Computed values

1. oxygen vacancy after NH addition in the near-interface region of an all-amorphous SiO2-on-InGaZnO4 stack (model #2), 1.7 Å into the a-SiO2 from interface 1: HISS (remark: one site in one model; includes a wider rearrangement of the stack; not checked against measurements) binding energy (positive if bound) relative to a free NH radical (charge +2 before and after) 3.56 eV